DFT results

α-cristobalite SiO₂(101) at a hydroxyl coverage of 4.9 nm⁻² (one OH per silanol Si), reaction Y-O-H* + TiCl4 → Y-O-TiCl3* + HCl (next cycle's ligand exchange; following O-H* + YCp3 → O-Y(C5H5)2* + CpH and then O-Y(C5H5)2* + H2O → O-Y(C5H5)(OH)* + CpH and then O-Y(C5H5)(OH)* + H2O → O-Y(OH)2* + CpH; the grafted Y is bonded to three O and one OH of the surface), simulation cell of area 1.63 nm² by r2SCAN+rVV10 (remark: a surface group had already gained or lost an atom, unlike in the equation; the starting fragment isn't quite the equation's; so low a frequency is only rough) => lower bound on the magnitude of the unstable-mode frequency at the transition state 116 cm⁻¹
beta-gallium sesquioxide, Li_{Ga}-Si_{Ga} associate, charge 0, spin 1/2, on the Ga site with 4 O at a mean 1.84 Å and the Ga site with 4 O at a mean 1.84 Å, about C1 symmetry, nucleus: Si with 4 O at 1.60 to 1.67 Å, part of the defect, 4.64 Å from the atom with the most spin by PBEsol on HSE06 geometries (remark: the isotropic part lacks core polarization) => ²⁹Si Fermi contact term 0.11 MHz, silicon-29 dipolar hyperfine coupling constant (A∥ − A_iso)/2 -0.11 MHz
baddeleyite-type hafnium(IV) oxide, Zr_{Hf}-Cuᵢ associate, defect charge of +1 by r2SCAN meta-GGA (remark: such values missed their lab check) => initial-state O 1s BE shift vs. pristine bulk (one atom, 1.6 Å from defect center) 0.78 eV, initial-state O 1s BE shift vs. pristine bulk (one atom, 1.7 Å from defect center) 0.77 eV, initial-state O 1s BE shift vs. pristine bulk (one atom, 1.9 Å from defect center) 0.34 eV, initial-state O 1s BE shift vs. pristine bulk (one atom, 2.5 Å from defect center) 0.26 eV, initial-state O 1s BE shift vs. pristine bulk (one atom at 2.9 Å from the defect center, lower-valued of 2 distinct environments there) 0.28 eV, initial-state chemical shift of the oxygen 1s binding energy, referenced to the perfect lattice, for the atom with the higher value of 2 distinct kinds lying 2.9 Å from the centre of the defect 0.93 eV
TaN in P-62m, dissolved Hf, rich limits set by the pure elements or spontaneous vacancies, ignoring other compounds by RPBE on r2SCAN geometries (remark: the same calculation in r2SCAN missed its lab check; may not be converged with the cell's size; this route is in doubt) => equilibrium activation energy Q for diffusion via Ta vacancies in the Ta-rich limit, measured from its lowest-energy site 5.75 eV, Q (V_Ta mechanism, equilibrium, N-rich, from the most stable site) 3.78 eV
amorphous In-Ga-Zn oxide (In:Ga:Zn = 3:2:1), H atom (neighbours Ga at 1.62 Å (which has 4 O), In at 2.40 Å (5 O); nearest O at 2.51 and 2.51 Å) at an O vacancy holding one H (charge +1; as H on metal; the missing O was bonded to 2 In, 1 Ga and 1 Zn; nearest metals Ga at 1.8 Å, Zn at 2.1 Å, In at 2.2 Å, In at 2.5 Å and In at 3.4 Å) by r2SCAN meta-GGA (remark: such values missed their lab check, which had only other elements; a learned potential made the glass) => ²H quadrupole coupling constant C_Q 0.065 MHz, asymmetry parameter η of the electric field gradient tensor 0.10
zinc-blende ZnS(110), with one H2S for each top Zn, a third of them split into SH and H, band of the S-H stretch of SH bonded to Zn (one mode per cell) at the reacting site before the step S-H* + HfCl4 → S-HfCl3* + HCl, 1.2 nm² cell by r2SCAN+rVV10 => mean bond distance of the stretching bonds 1.345 Å, Cartesian interatomic force constant along the bond 24.8 eV/Å²
Si(100)-(2×1):Cl with Cl–Si–Si–Cl dimers, surface Si atom (bonded to Cl and 2 Si, and to B of the adsorbate; 1.8 Å below the adsorbate-free surface's top heavy atom) beside reacted BH3 (inserted into a surface Si-Si bond), θ = 0.85 nm⁻² by r2SCAN+rVV10 (remark: other products may be lower) => length of the Si–Cl bond 2.04 Å, bond distance R(Si–Si) 2.36 Å, substrate–adsorbate bond distance d(Si–B) 2.07 Å
alpha-aluminum(III) oxide, Ge_{Al}-La_{Al} associate, +2 charge state, S = 1/2, symmetry close to C1 by r2SCAN on HSE06 geometries => summed spin population Σρ(Al) -0.01 electrons, summed spin population Σρ(Ge) 0.00 electrons, summed spin population Σρ(La) 0.03 electrons, summed spin population Σρ(O) 0.98 electrons
wurtzite gallium mononitride, F_{N}-Zn_{Ga} associate, minimum-energy configuration at every charge state by HSE06 hybrid DFT (remark: not checked against measurements) => defect relaxation volume in charge state -1 at E_F = E_VBM 6.6 Å^3, relaxation volume in charge state -1 with the Fermi level at the conduction band minimum 0.5 Å^3, biaxial strain coefficient of the formation energy ((001) plane, tensile strain positive) in charge state -1, Fermi energy at the valence-band maximum -29 meV/%, lowest slope of formation energy vs. tensile strain among defect orientations, uniaxial stress along [100], charge -1, Fermi level at the valence band maximum -50 meV/%, formation energy change per unit tensile strain under [100] uniaxial stress, highest value over orientations, q = -1, E_F at the valence band maximum 51 meV/%
a-Ga-Zn-O (cation ratio Ga:Zn = 1:2), O atom (neighbours Zn at 1.91 Å (which has 4 O), Ga at 1.95 Å (5 O), Zn at 2.01 Å (4 O), Zn at 2.02 Å (5 O)), pristine structure from quench run 4 by r2SCAN ΔSCF (remark: not checked against measurements; a learned potential made the glass) => O 1s core-level shift (CLS) from the mean O binding energy in the pristine film -0.50 eV
zinc-blende cadmium(II) telluride in #216, V_{Te}-Hᵢ associate, charge +1, C2v symmetry, local vibrational mode: the 3rd highest of 3, a bend or wag of H across its bonds to Cd and Cd by RPBE at r2SCAN's lattice => vibrational wavenumber in the harmonic approximation using a cell with 64 sites and a single k point 473 cm⁻¹
surface reaction Si₂Cl₆(ads) → 2 SiCl₃(ads) on Si-terminated tetragonal MoSi₂(112) with 6.5 Cl per nm² coadsorbed, A = 1.24 nm² by harmonic transition-state theory on optB88-vdW//rev-vdW-DF2 (remark: the same calculation in rev-vdW-DF2 missed its lab check on clean surfaces' barriers; the surface itself rearranges; the layer rearranges into a higher form than its reference, and a lower one may exist; may include a further rebuilding of the surface; a lower path, on which other bonds change too, may exist; may be too fast, as any rise to the separated fragments isn't counted) => lg(k_fwd/s⁻¹) at 200 °C -27.2, lg(k_fwd/s⁻¹) at 300 °C -20.6, lg(k_fwd/s⁻¹) at 400 °C -15.9, decadic logarithm of the reactive sticking coefficient at 300 °C in the absence of blocking by the layer -31.5
amorphous In-Ga-Zn-O (In:Ga:Zn = 3:1:2), O atom (bonded to 1 In, 1 Ga and 1 Zn; 3.81 Å from the defect) at an O vacancy (charge +2; the missing O was bonded to 3 In; nearest metals In at 2.5 Å, In at 2.6 Å, In at 3.0 Å, Zn at 3.2 Å and Zn at 3.4 Å) by LAK on r2SCAN geometries (remark: such values missed their lab check; a learned potential made the glass) => ¹⁷O C_Q 4.42 MHz
migration of F interstitials along the (101) twin boundary in TiSi₂ with the C54 structure, with a the shortest axis and c the longest by DFT (PBEsol) (remark: not checked against measurements) => migration energy along [010] 0.88 eV, migration energy along [-101] 0.76 eV
gaseous Hf(O)H, name: hydridooxohafnium by PBE0-D3(BJ)//ωB97X-D3(BJ) => electron affinity E(optimized neutral) − E(optimized anion) 1.33 eV
amorphous In-Zn oxide (In:Zn = 1:2), O atom (of a hydroxyl; neighbours Zn at 1.99 Å (which has 4 O), Zn at 2.00 Å (4 O), Zn at 2.15 Å (4 O); H at 0.987 Å; 0.99 Å from the defect) at interstitial H (charge +1; as a hydroxyl; nearest metals Zn at 2.3 Å, Zn at 2.5 Å, Zn at 2.5 Å, In at 2.6 Å and Zn at 2.7 Å) by LAK with a full core hole on r2SCAN geometries (remark: such values missed their lab check; a learned potential made the glass) => shift in the O K-edge absorption threshold with respect to the same atom without the defect 2.15 eV, O K-edge XAS centroid shift vs. the same atom in the defect-free structure 1.16 eV